## AlH3(N(CH3)3) adsorbed on Al-terminated γ-TiAl(110) precovered with 19.0 Ti per nm², 1.37 nm² cell
rev-vdW-DF2 results
remark: the surface itself rearranges; a bond is so stretched that an adsorbate may be little more than its pieces; the layer rearranges into a lower form than its reference; an adsorbed state may be short-lived; it may split as it lands
work function shift upon adsorption: -0.67 eV
harmonic ν_max of the adsorbate: 3043 cm^-1